Calculated properties

a HfIr₃(110) [Pm3̄m]/Bi₂MgO₆(110) [P4₂/mnm] Schottky contact was studied in r²SCAN+rVV10 with HSE06 band edges (remark: this method failed a lab check: a barrier's change between two metals on one substrate), where its n-type SBH equals -1.22 eV and its p-type SBH equals 2.29 eV.
Within r²SCAN+rVV10 with HSE06 band edges, Fm-3m Ag(110) on I4/mcm BaTe2(112) (remark: this method failed a lab check: a barrier's change between two metals on one substrate) is found to have an n-type SBH of 0.784 eV and a p-type SBH of 0.296 eV.
Within r²SCAN+rVV10 with HSE06 band edges, Imma BaAg2(011) on I-4 Cu2ZnGeTe4(100) (remark: this method failed a lab check: a barrier's change between two metals on one substrate) is found to have an n-type SBH of 0.249 eV and a p-type SBH of 0.140 eV.
a film of Er₃Si₅ on GaAs(001) was studied in r²SCAN with HSE06 band edges (remark: this method failed a lab check: a barrier's change between two contacts on one III–V crystal; this method failed a lab check: a barrier's change between two nitrides or other such compounds on Si or Ge; 4f levels left out), where its n-type SBH equals 0.287 eV and its p-type SBH equals 0.939 eV.
Within r²SCAN with HSE06 band edges, Cr3Si on ZnTe(110) (remark: this method failed a lab check: a barrier's change between two contacts on one III–V crystal; this method failed a lab check: a barrier's change between two nitrides or other such compounds on Si or Ge) is found to have an n-type SBH of 1.11 eV and a p-type SBH of 0.847 eV.
Within r²SCAN+rVV10 with HSE06 band edges, P63/mmc Mg(0001) on R-3m KYS2(10-14), fit 3 (remark: this method failed a lab check: a barrier's change between two metals on one substrate) is found to have an n-type SBH of 0.585 eV and a p-type SBH of 2.67 eV.
Within r²SCAN+rVV10 with HSE06 band edges, a Rh₂P(111) [Fm3̄m]/HfSe₂(0001) [P3̄m1] Schottky contact (remark: this method failed a lab check: a barrier's change between two metals on one substrate) is found to have an n-type SBH of 0.165 eV and a p-type SBH of 0.834 eV.
Within r²SCAN+rVV10 with HSE06 band edges, a Pm(0001) [P6₃/mmc]/Pr₂O₂Te(101) [I4/mmm] Schottky contact (remark: this method failed a lab check: a barrier's change between two metals on one substrate; 4f levels left out) is found to have an n-type SBH of 0.372 eV and a p-type SBH of 1.87 eV.
the ZrO₂(001) (tetragonal zirconia structure)/Ru(0001) interface was studied in r²SCAN+rVV10 with HSE06 band edges, where its n-type SBH equals 1.64 eV.
Re(0001)/1L-WSe₂ was studied in r²SCAN+rVV10 with HSE06 band edges (remark: this method failed a lab check: a barrier's change between two contacts, against spectra), where its n-type SBH equals 0.689 eV and its p-type SBH equals 1.06 eV.
a film of HfC on Si(001) was studied in r²SCAN with HSE06 band edges (remark: this method failed a lab check: a barrier's change between two nitrides or other such compounds on Si or Ge), where its n-type SBH equals 0.363 eV and its p-type SBH equals 0.756 eV.
a RhSi(111) [P2₁3]/Bi₂O₂Se(112) [I4/mmm] Schottky contact was studied in r²SCAN+rVV10 with HSE06 band edges (remark: this method failed a lab check: a barrier's change between two metals on one substrate), where its n-type SBH equals -0.672 eV and its p-type SBH equals 1.62 eV.